KNp4O12 [#12] was studied in r2SCAN+U, where its n(K 3p) per atom summed over filled states equals 6.0, its K 3p-band center vs. VBM (occupied states) equals -11.90 eV, its n(Np 6d) per atom summed over filled states equals 1.5, its Np 6d-band center vs. VBM (occupied states) equals -3.61 eV, its n(Np 5f) per atom summed over filled states equals 3.6 and its Np 5f-band center vs. VBM (occupied states) equals -1.76 eV. Within r2SCAN+U+rVV10, C8H16Mn3N6O16 [#2] is found to have a depth of the other spin channel's band edge below the valence band maximum of 0.60 eV and an opposite-spin CBM relative to the overall CBM of 0.02 eV. Within r2SCAN+rVV10, Bi2Cs4Zn [#20] is found to have a n(Bi 6p) per atom summed over filled states of 4.6 and a Bi 6p-band center vs. VBM (occupied states) of -0.93 eV. Ni4Si3Th2Zn [#115] was studied in r2SCAN, where its average interband contribution to Im(ε) in the 800–2500 nm range equals 37. CuFeNb6 [#139] was studied in r2SCAN, where its niobium 4d density of states at the Fermi energy per eV per niobium atom equals 0.91, its iron 3d density of states at the Fermi energy per eV per iron atom equals 0.87 and its copper 3d density of states at the Fermi energy per eV per copper atom equals 0.23. Cd2NpSe6Tl3 [#12] was studied in r2SCAN+rVV10, where its E_form equals -0.78 eV atom⁻¹. C12H14Cl4N2O2U [#2] was studied in r2SCAN+rVV10, where its energy above the convex hull equals 145 meV atom⁻¹, its E_coh equals 4.88 eV atom⁻¹, its mass per unit volume equals 2.38 g/cc and its ΔEf with SOC equals -0.549 eV atom⁻¹. Ga2Ti6Zn [#12] was studied in r2SCAN, where its R at λ = 450 nm equals 54 %, its R at λ = 550 nm equals 56 %, its R at λ = 633 nm equals 55 % and its R at λ = 650 nm equals 55 %.